Computed values

[LDA] Pd, (311)-oriented slab, slab thickness of about 10 Å: density of states within about 0.2 eV of the Fermi level = 2.148 states/eV per atom
[GGA-PBE] W-Mo-Al compound WMoAl₁₀ in P312, Ga at the Al position (Ga_{Al}) (site 3 of 5), on 1 of 30 sublattice sites: lattice constant a = 4.917 Å, lattice constant c = 8.870 Å, mean distance from the doped site to its 12 nearest neighbours = 2.800 Å, change in volume per atom = 0.062 %
[PET-MAD-S 1.6 (machine-learned potential)] K-Ba compound KBa₃ in P6₃/mmc: volume = 68.3 Å³/atom
[LAK] Y₂Sc₅InN₈ (yttrium scandium indium nitride) in C222: computed widest gap near the Fermi level = 1.097 eV, computed gap between filled and empty levels = 1.097 eV
[GGA-PBE] HfTiSi₄ (hafnium titanium silicide) in F222, (110) slab, 8.5 Å thick layer: work function = 4.09 eV
[GGA-PBEsol] In₂PAs in I4̄2d, (110) slab, 4.2 Å thick layer: surface energy = 0.51 J/m2
[PET-OMat-S (machine-learned potential)] Li-Pd-Pt-Cd compound Li₂Pd₃Pt₉Cd₂ in Fmm2: formation energy = -0.28 eV/atom
[LDA] Co₂Ni₂GeSi₃ in Pm: volume = 11.6 Å³/atom
[GGA-PBEsol] Co-Mn compound CoMn in Pm3̄m, (110) slab, 7.9 Å thick layer: surface energy = 2.75 J/m2
[rev-vdW-DF2] MnPS₃ in C2/m, Zn at the Mn position (Zn_{Mn}), on 1 of 6 sublattice sites: substitution energy = -0.15 eV
[LDA] AlPO4 in I-4, Pb substituting for Al, under -1% of biaxial strain in the (001) plane, 1 in 8: net spin moment of the cell = 1 μB, largest spin moment on one atom = 0.195 μB
[SevenNet-0 (machine-learned potential)] Hf₅NbN₆ (hafnium niobium nitride) in C2/m: bulk modulus = 300 GPa